Simulation summary

| Compound | Case | Functional | Remark | Result |
|---|---|---|---|---|
| bare TiN(100) | reaction 2 PC4H10O3* → PC4H10O2* + PC4H9O3* + HO* at a full inhibitor layer of butylphosphonic acid (bound by BuPO3H2 → PC4H10O3* + ½ H2; 5.6 per nm²), 1.78 nm² cell | optB88-vdW//r2SCAN+rVV10 | r2SCAN+rVV10 missed its lab check on layers' densities and losses | activation barrier 2.64 eV |
| Mo(110), with half a layer of O in threefold hollows (2×1) | reaction Hf(NMe2)4 → HfC6H18N3* + C2H6N* (Hf(NMe2)4 = tetrakis(dimethylamido)hafnium) at a full inhibitor layer of butanethiol (bound by BuSH → C4H9S* + ½ H2; 5.0 per nm²), 1.82 nm² cell | r2SCAN+rVV10 | not checked against measurements; from a constrained structure, not a true saddle; the inhibitors move aside, over an unknown barrier | transition-state energy (relative to the separated reactants) 5.26 eV; activation barrier (from the adsorbed state) 5.97 eV |
| clean tungsten (110) surface | bis(acetylacetonato)dioxomolybdenum adsorbed on a full inhibitor layer of aniline (bound by aniline → C6H6N* + ½ H2; 2.7 per nm²), less one molecule per cell,, 1.48 nm² cell | r2SCAN+rVV10 | - | shortest distance from the molecule's O to the surface's W 2.00 Å; shortest distance from the molecule's Mo to the surface's W 2.59 Å; height of the precursor's Mo above the undisturbed layer's top heavy atom -0.3 Å; net Bader charge of the adsorbed molecule -2.40 e |
| clean CoSi₂(111) surface with Si-Co-Si trilayer termination | reaction HfCl4 → HfCl3* + Cl* at a full inhibitor layer of (dimethylamino)trimethylsilane (bound by SiMe3(NMe2) → SiC5H14N* + H*; 2.7 per nm²), less one molecule per cell,, 1.10 nm² cell | r2SCAN+rVV10 | - | Bader charge of the reacting Hf atom at the transition state 2.23 e; Bader charge of the reacting Cl atom at the transition state -0.59 e |
| amorphous Al₂O₃ with 7.2×10¹⁴ OH/cm² | reaction O-[C5H10F3Si]* + MoO2Cl2 → O-MoO2Cl* + [C5H10F3Si]Cl at a full inhibitor layer of (dimethylamino)dimethyl(3,3,3-trifluoropropyl)silane (bound by SiMe2(C2H4CF3)(NMe2) + H* → SiC5H10F3* + C2H7N; 1.8 per nm²), less one molecule per cell,, 1.11 nm² cell | rev-vdW-DF2//r2SCAN+rVV10 | not checked against measurements; one patch of a glass that a learned potential made; the slab has a lower form | transition-state energy (relative to the separated reactants) 0.26 eV; activation barrier (from the adsorbed state) 1.58 eV; reaction energy (from the separated reactants to the adsorbed products) -0.87 eV; reaction energy (from the separated reactants to the separated products) -0.33 eV |
| Si(100)-2×1 fully covered by H–Si–Si–NH₂ dimers with the same orientation along the row | reaction Si-H* + MoCl5 → Si-Cl* + MoHCl4, 1.18 nm² cell, gas at 10 Pa | transition-state theory on r2SCAN+rVV10 | this method missed its lab check on sticking probabilities; includes a rearrangement of the surface; the adsorbed molecule has a nearly broken bond; with estimated vibrations | log10 of the prefactor of the reaction from the adsorbed state in s⁻¹ (250 °C) 11.6; log10 of the rate constant of the reaction from the adsorbed state in s⁻¹ (250 °C) -3.0 |
| amorphous Si3N4 with 4.3 NH2 and 4.3 NH per nm² | reaction N-H* + Ru(EtCp)2 → N-Ru(EtCp)* + EtCpH (Ru(EtCp)2 = bis(ethylcyclopentadienyl)ruthenium) at a full inhibitor layer of (3-aminopropyl)triethoxysilane (bound by APTES → SiC9H22NO3* + H*; 1.7 per nm²), less one molecule per cell,, 1.16 nm² cell, gas at 10 Pa | transition-state theory on optB88-vdW//r2SCAN+rVV10 | not checked against measurements; an unconfirmed saddle; its edge-sharing tetrahedra may be unusually reactive; one patch of a glass that a learned potential made; the separated products may be too high; the slab has a lower form; with estimated vibrations | log10 of the net rate per site in s⁻¹, ignoring competing reactions (150 °C) -19.0; log10 of the net rate per site in s⁻¹, ignoring competing reactions (250 °C) -12.6; log10 of the net rate per site in s⁻¹, ignoring competing reactions (350 °C) -10.0 |
| Si-H-terminated α-cristobalite SiO₂(101) (4.9 groups/nm²) | reaction Ru(PhEt)(Et-chd) → RuC16H22(H)* (in which its Ru-C bond parts, with what it took from the surface in brackets; Ru(PhEt)(Et-chd) = (1-ethyl-1,4-cyclohexadiene)(ethylbenzene)ruthenium), 1.63 nm² cell, gas at 10 Pa | transition-state theory on r2SCAN+rVV10 | this method missed its lab check on sticking probabilities; a lower path may exist; with estimated vibrations | log10 of the prefactor of the reaction from the adsorbed state in s⁻¹ (250 °C) 13.4; log10 of the rate constant of the reaction from the adsorbed state in s⁻¹ (250 °C) -1.8 |
| clean rhodium (111) surface | reaction Ru(EtCp)2 → C14H17Ru* + H* (by C-H scission; Ru(EtCp)2 = bis(ethylcyclopentadienyl)ruthenium), 0.99 nm² cell, gas at 10 Pa | transition-state theory on r2SCAN+rVV10 | this method missed its lab check on sticking probabilities; a higher saddle may lie on the way; crowded by its periodic images; r2SCAN+rVV10's magnetism here may be an artefact; the adsorbed molecule has a nearly broken bond; with estimated vibrations | Arrhenius activation energy of the reaction from the adsorbed state (250 °C) 0.75 eV; log10 of the prefactor of the reaction from the adsorbed state in s⁻¹ (250 °C) 13.2; log10 of the rate constant of the reaction from the adsorbed state in s⁻¹ (250 °C) 6.0 |
| bare Ru(0001) | HfCl4 adsorbed on a full inhibitor layer of acetone (bound by acetone → C3H5O* + ½ H2; 4.4 per nm²), 1.57 nm² cell | rev-vdW-DF2//r2SCAN+rVV10 | not checked against measurements; it binds more strongly between the inhibitors; the inhibitors move aside, over an unknown barrier | molecular adsorption energy (negative if bound) -0.55 eV |
| clean copper (111) surface | reaction Ru(tmm)(CO)3 → Ru(tmm)(CO)2* + CO* (Ru(tmm)(CO)3 = tricarbonyl(trimethylenemethane)ruthenium) at a full inhibitor layer of octylphosphonic acid (bound by OctPO3H2 → PC8H18O3* + ½ H2; 5.4 per nm²), less one molecule per cell,, 1.48 nm² cell, gas at 10 Pa | transition-state theory on r2SCAN+rVV10 | not checked against measurements; a structure isn't fully relaxed; a surface atom is drawn up, over an unknown barrier; from a constrained structure, not a true saddle; the inhibitors move aside, over an unknown barrier; the reference layer relaxed to a lower form; with estimated vibrations | log10 of the prefactor of the reaction from the adsorbed state in s⁻¹ (250 °C) 12.6; log10 of the rate constant of the reaction from the adsorbed state in s⁻¹ (250 °C) -24.9 |
| amorphous HfO₂ with 6.7×10¹⁴ OH/cm² | reaction C3H4F3S* → C3H3F3 + S* + H* at a full inhibitor layer of CF3C2H4SH (bound by CF3C2H4SH + OH* → C3H4SF3* + H2O; 3.3 per nm²), 1.19 nm² cell | transition-state theory on r2SCAN+rVV10 | this method missed its lab check on layers' densities and losses; one patch of a glass that a learned potential made; with estimated vibrations | log10 of the prefactor of the forward reaction in s⁻¹ (250 °C) 12.7; log10 of the rate constant of the forward reaction in s⁻¹ (250 °C) -4.3 |
| hydroxylated m-ZrO₂(-111), bridging OH coverage 4.5 nm⁻² | reaction O-H* + Ru(EtCp)(dmpd) → O-Ru(EtCp)* + Hdmpd (Ru(EtCp)(dmpd) = (2,4-dimethylpentadienyl)(ethylcyclopentadienyl)ruthenium), 1.33 nm² cell, gas at 10 Pa | transition-state theory on optB88-vdW//r2SCAN+rVV10 | r2SCAN+rVV10 missed its lab check on sticking probabilities | Arrhenius activation energy of the reaction from the adsorbed state (250 °C) 1.34 eV; log10 of the rate constant of the reaction from the adsorbed state in s⁻¹ (250 °C) 1.3; log10 of the reverse rate constant in s⁻¹ (250 °C) 5.5; log10 of the reaction probability per collision (250 °C) -7.2 |
| hydroxylated wurtzite ZnO(0001), with 5.6 bridging OH per nm² | reaction C4H9S* → C4H8 + SH* at a full inhibitor layer of butanethiol (bound by BuSH + OH* → C4H9S* + H2O; 5.5 per nm²), 1.44 nm² cell | r2SCAN+rVV10 | the polar slab has an unscreened field | Bader charge of the reacting S atom at the transition state -0.94 e; Bader charge of the reacting H atom at the transition state 0.27 e |
| amorphous TiO₂ surface with an OH density of 4.1 nm⁻² and chemisorbed O-Ru(EtCp)* formed when Ru(EtCp)(NC4H4) reacts at O-H* and releases pyrrole | H2 adsorbed, 1.46 nm² cell, gas at 10 Pa | transition-state theory on HSE06-D3(BJ)//r2SCAN+rVV10 | not checked against measurements; one patch of a glass that a learned potential made | log10 of the equilibrium fractional coverage by the intact molecule, ignoring reactions (250 °C) -8.4 |
| w-CoO(0001) with a bridging OH density of 5.7 × 10¹⁴ cm⁻² (Co native oxide model) | reaction Mo(cht)(CO)3 → C10H7MoO3* + H* (by C-H scission, and then H2O leaves to the gas, taking the surface's OH with it; Mo(cht)(CO)3 = tricarbonyl(cycloheptatriene)molybdenum), 1.40 nm² cell | optB88-vdW//r2SCAN+rVV10 | r2SCAN+rVV10 missed its lab check on barriers; a lower path may exist; includes a rearrangement of the surface; the adsorbed molecule has a nearly broken bond; this method nearly closes the oxide's gap | activation barrier (from the adsorbed state) 1.61 eV |